DFT results

Calculations on a surface Ru atom (bonded to 9 Ru, and to Cl and Ta of the adsorbate; level with the adsorbate-free surface's top heavy atom) beside the adsorbed product of the step TaCl5 → TaCl4* + Cl* on bare Ru(0001) (coverage 0.99 per nm²) with PBEsol ΔSCF on r2SCAN+rVV10 geometries (remark: its lab check passed, but had no case like this; the product may have lower forms) yield a Ru 3d5/2 core-level binding energy (CLBE, Fermi-level reference, aligned to one measured peak) of 279.78 eV and a ΔBE(Ru 3d5/2) vs. the substrate peak of -0.21 eV.
Calculations on a surface Ru atom (bonded to 6 Al and 4 Ru, and to Ta and Cl of the adsorbate; 0.1 Å above the adsorbate-free surface's top heavy atom; one of 2 alike) beside reacted TaCl5 (split into Cl4Ta (on Al and Ru) and Cl (on Al and Ru)) on bare (110) face of RuAl (θ = 1.00 nm⁻²) with r2SCAN ΔSCF on r2SCAN+rVV10 geometries (remark: its lab check passed, but had no case like this; its calibration, in a metal, may not carry over; other products may be lower) yield a Ru 3d5/2 core-level binding energy (CLBE, Fermi-level reference, aligned to one measured peak) of 279.20 eV.